Calculated properties

PBEsol predicts that the V_N× defect (next to 3 Al and 1 Ga) in Al3 Ga1 In2 N6 (Cm) (36-atom cell) (remark: doubtful) has a net spin moment of the cell of 0.315 μB and a largest spin moment on one atom of 0.017 μB.